First-principles data

Calculations on RbMnCl3 (P4/mbm) with PET-OMat-S (machine-learned potential) (remark: not the ground state) yield a bulk modulus B0 of 32 GPa. With HSE06, we obtain for HfCoNiIn (F-43m) an electronic density of states near the Fermi level (within about 0.4 eV) of 0.144 states/eV per atom, a spin polarization ratio near the Fermi energy of 80.69 % and a maximum site-projected spin moment of 1.786 Bohr magnetons. Calculations on Be at the Pd position (next to 2 Pd and 8 Ti) in Ti3Pd5 (P4/mmm) (10% Be doping) with SCAN yield an electronic density of states near the Fermi level (within about 0.4 eV) of 0.624 states/eV per atom. With HSE06, we obtain for a (110)-oriented film of Al2Se3 (~7 Å thick, outermost Se replaced by Te) a theoretical minimum vertical band gap of 2.632 eV. With HSE06, we obtain for In at the Si position (next to 3 Co and 1 Ni) in TaCoNiSi3 (R3m) (on 1 of 12 sublattice sites) an electronic density of states near the Fermi level (within about 0.4 eV) of 0.137 states/eV per atom. With N12, we obtain for Sb at the Ge position in Hf5Ge3 (P6_3/mcm) (on 1 of 12 sublattice sites) (remark: doubtful: it includes the strain energy of another functional's geometry) a substitution energy E_sub of 0.7 eV. Calculations on neutral antisite W on the Ti sublattice in Ti2WMoS8 (Imm2) (calculated in a cell of 24 atoms) with GFN1-xTB (tight binding) (remark: doubtful: the average over energy may be far from the value at the Fermi level itself, and can even change the other way) yield an electronic density of states near the Fermi level (within about 0.4 eV) of 0.490 states/eV per atom. With r2SCAN, we obtain for NbV5W4(110) surface (P4/mmm) (thickness t = 8.6 Å) an average nearest-neighbour interatomic distance of 2.582 Å, a film thickness measured between the outermost atomic centers of 6.495 Å and a shortest interatomic distance of 2.530 Å. Calculations on Ru4Rh5 (I4/mmm) with PET-OMAD-S (machine-learned potential) yield a lowest optical phonon frequency at Γ (imaginary shown as negative) of 144.5 cm⁻¹. Calculations on RhAsS (P2_13) with PBEsol yield a theoretical minimum vertical band gap of 1.536 eV. With BEEF-vdW, we obtain for Nb2PtGa3(10-10) surface (P6_3/mmc) (thickness t = 13.4 Å) (remark: doubtful: it includes the strain energy of another functional's geometry) a surface energy of 1.6 J/m². Calculations on B at the C position in HgZnC4N4Se4 (I-4) (on 1 of 8 sublattice sites) with DD-r²SCANH (remark: doubtful) yield a theoretical widest band gap in the vicinity of the Fermi level of 2.358 eV. With MS1, we obtain for SnBiSe3(010) surface (P2_1/m) (thickness t = 4.0 Å) an E_vac − E_CBM of 4.5 eV. Calculations on Mg6Sn5Bi(001) surface (Immm) (thickness t = 7.2 Å) with r2SCAN yield a surface energy of 0.5 J/m². With r2SCAN, we obtain for Rb3K2CuAsP (R3m) an E_f of -0.4 eV/atom. With PBEsol, we obtain for the (101) surface of Hf4NiSn (P4/mcc) (8.4 Å film) an electronic density of states near the Fermi level (within about 0.2 eV) of 1.114 states/eV per atom. Calculations on the (010) surface of Cd4HgS5 (Imm2) (10.3 Å film) with Stillinger-Weber (force field) yield a surface energy of 0.9 J/m². Calculations on TaW3S7Te (P1) with rVV10 (remark: doubtful) yield an electronic density of states near the Fermi level (within about 0.4 eV) of 0.310 states/eV per atom. Calculations on Co8Ge3Si5 (R3) with WC yield a theoretical occupied-unoccupied gap of 0.000 eV. Calculations on a neutral Mg interstitial in Mg2Cd4S5Se (Cm) (36-atom cell) with r²SCAN+rVV10 (remark: doubtful) yield a M_tot per cell of 0.209 Bohr magnetons and a maximum site-projected spin moment of 0.061 Bohr magnetons. Calculations on V10Co(110) surface (C2/m) (thickness t = 7.7 Å) with r2SCAN yield an electronic density of states near the Fermi level (within about 0.2 eV) of 1.156 states/eV per atom. With r2SCAN, we obtain for PtPd2Te6(11-20) surface (R-3) (thickness t = 10.5 Å) an average nearest-neighbour interatomic distance of 2.662 Å, a film thickness measured between the outermost atomic centers of 9.179 Å and a shortest interatomic distance of 2.648 Å. Calculations on MnPtGe(11-20) surface (P-6m2) (thickness t = 8.5 Å) with r2SCAN yield a work function φ of 4.6 eV. Calculations on a neutral B vacancy in YZrB4 (P6/mmm) (24-atom cell, from the pure elements) with r²SCAN+SOC yield a defect formation energy of 3.5 eV. Calculations on Ta3W2Mo3(010) surface (Immm) (thickness t = 6.7 Å) with r2SCAN yield a surface energy of 3.2 J/m². Calculations on LaVN2 (P3_121) with PET-OMat-S (machine-learned potential) yield an E_f of -1.3 eV/atom. With HSE06, we obtain for a neutral F monovacancy (site 2 of 2) in a sheet of ReOF2 (calculated in a cell of 32 atoms) (remark: doubtful: a missing or small moment may come from starting with too little spin, or none) a theoretical occupied-unoccupied gap of 0.000 eV. Calculations on a two-dimensional crystal of AuTlBr4 (C2/m) (1-layer-thick film) with HSE06 yield a theoretical band gap Eg of 1.8 eV. With r²SCAN+SOC, we obtain for PtSi2(001) surface (Pnnm) (thickness t = 12.5 Å) a surface energy of 1.4 J/m². Calculations on Ir substituting for Ge in Bi2Ge3O9 (P63/m) (1 in 6) with HSE06 yield a lattice parameter a of 7.016 Å, a c-axis length of 10.11 Å, an average distance from the impurity site to the 4 nearest atoms of 1.928 Å and a relative change in mean atomic volume of -2.639 %. Calculations on RuIrCuAl (P4mm) with vdW-DF-cx yield an electronic density of states near the Fermi level (within about 0.2 eV) of 0.865 states/eV per atom and a mean Fermi speed of 2.732 10⁵ m/s. With PBEsol, we obtain for a neutral Hf monovacancy in NaAu3HfTe4 (P-43m) (calculated in a cell of 36 atoms) (remark: doubtful: the moment doesn't fit the electron count, so bands are partly filled on this k-mesh) a M_tot per cell of 1.064 Bohr magnetons and a maximum site-projected spin moment of 0.086 Bohr magnetons.